compound; space group; theory; electrons per atom (filled shells, Ti 3d); band centre from the Fermi level (filled shells, Ti 3d) [eV]; electrons per atom (filled shells, Zn 3d); band centre from the Fermi level (filled shells, Zn 3d) [eV]
Ti3Zn5; No. 65; r²SCAN; 3.3; -1.41; 9.9; -7.32